When tris(tert-butoxy)(hydroxy)silane adsorbed on a-Si3N4 with 4.3 NH2/nm² and 4.3 NH/nm² (1.16 nm² cell) is calculated with transition-state theory on ωB97M-V//r2SCAN+rVV10 (remark: not checked against measurements; crowded by its periodic images; one patch of a glass that a learned potential made; the slab has a lower form), the activation energy of non-dissociative desorption at 250 °C (Arrhenius) is 1.43 eV, the log10 k_des (k_des in s⁻¹) for desorption of the intact molecule at 150 °C is 2.6, the log10 k_des (k_des in s⁻¹) for desorption of the intact molecule at 250 °C is 5.8, the log10 k_des (k_des in s⁻¹) for desorption of the intact molecule at 350 °C is 8.1 and the log10 k_des (k_des in s⁻¹) for desorption of the intact molecule at 450 °C is 9.6.

When HfI4 adsorbed on a full inhibitor layer of trimethoxy(propyl)silane (bound by Si(nPr)(OMe)3 + H* → SiC5H13O2* + CH4O; 2.5 per nm²), less one molecule per cell, on amorphous HfO2 with 6.7 OH/nm² (1.19 nm² cell) is calculated with transition-state theory on ωB97M-V//r2SCAN+rVV10 (remark: not checked against measurements; one patch of a glass that a learned potential made; with estimated vibrations), the activation energy of non-dissociative desorption at 250 °C (Arrhenius) is 1.73 eV, the log10 k_des (k_des in s⁻¹) for desorption of the intact molecule at 150 °C is -1.8, the log10 k_des (k_des in s⁻¹) for desorption of the intact molecule at 250 °C is 2.2 and the log10 k_des (k_des in s⁻¹) for desorption of the intact molecule at 350 °C is 4.9.